According to N12, VCo₃Pd₂ (space group C2/m, No. 12) (in the VCo₃Ni₂ lattice) has a magnetic moment per atom of 0.06 μB per atom.
According to r2SCAN, Sc₄HfCd₅ (space group P4/mmm, No. 123) has a K_0 of 79 GPa.
According to HSE06, Gd2Sc2O (space group P4/mmm) (at 8 GPa) has an electronic density of states near the Fermi level (within about 0.2 eV) of 0.523 states/eV per atom, an electron spin polarization in an energy window around E_F of 2.82 % and a highest spin magnetic moment among all atomic sites of 6.962 μ_B.
At the HSE06 level, Lu₄ZrAg₅ (space group P4/mmm, No. 123) shows a calculated E_gap of 0.00 eV.
At the GFN1-xTB (tight binding) level, CaTi₂O₄ (space group Cmcm, No. 63) shows a calculated E_gap of 0.00 eV.
At the PBEsol+DMFT level, TaMoTe₄ (space group Amm2, No. 38) shows a maximum long-time d-shell magnetic moment in the paramagnetic phase of 0.279 μ_B, a largest unscreened (instantaneous) d-shell local moment of 1.817 μ_B and a mass enhancement m*/m of 1.138.
At the SevenNet-l3i5 (machine-learned potential) level, LiLa2RuO6 (space group C2/m) (-3.6% biaxial strain in the (001) plane, other dimensions held) shows an energy difference ΔE with respect to the unstrained lattice of 24.97 meV atom⁻¹ and an average in-plane stress (tensile positive) of -9.669 GPa.
At the PBEsol level, Ti₂MnCdC (space group P4/mmm, No. 123) shows a Debye temperature from elastic constants of 513.9 K.
According to HSE06, Th4N2Bi2SO (space group C222) has a calculated min. direct gap of 0.668 eV and a median optical excitation energy of 3.437 eV.
According to PET-OMat-S (machine-learned potential), Pd₆Ge₂Si (space group P6̄2m, No. 189) has a polycrystalline shear modulus in the Voigt-Reuss-Hill approximation of 44.22 GPa, a Young's modulus (Voigt–Reuss–Hill average) of 121.2 GPa, an elastic stiffness coefficient c11 of 213.9 GPa, an elastic stiffness coefficient c12 of 132.4 GPa, an elastic stiffness coefficient c13 of 139.6 GPa and an elastic stiffness coefficient c33 of 161.9 GPa.
At the rev-vdW-DF2 level, MgGeO₃ (space group P2₁/m, No. 11) shows a K_0 of 60 GPa. Experimentally, MgGeO3 (ilmenite, R-3) has a bulk modulus of 195 GPa (diamond-anvil powder XRD).
According to HSE06, BaSrCo₄O₈ (space group P3̄1m, No. 162) (in the BaSrFe₄O₈ lattice) has a magnetic moment per atom of 1.14 μB per atom.
At the PET-OMat-S (machine-learned potential) level, Pt₂AuTe₆ (space group P3̄1m, No. 162) shows an average volume per atom of 26.1 Å³/atom.
According to HSE06+D3(BJ), stibnite Sb₂S₃ has a threshold energy for strong absorption (10 per micrometer) of 2.148 eV, a reflectivity at 589 nm of 44.83 %, a refractive index n (λ = 589 nm) of 5.034, an extinction coefficient at 589 nm of 0.302, a refractive index n (λ = 193 nm) of 1.064 and an extinction coefficient at 193 nm of 2.177. In experiments on it, the refractive index is 3.308 (at 1550 nm, crystalline state, ellipsometry).
At the r2SCAN+rVV10 level, Y₂CoWO₆ (space group R3̄, No. 148) (ferromagnetic order) shows a highest spin magnetic moment among all atomic sites of 2.012 μ_B.
According to PBEsol, PbTi₂GeO₆ (space group Fm3̄m, No. 225) (at 8 GPa) has an average volume per atom of 11.3 Å³/atom.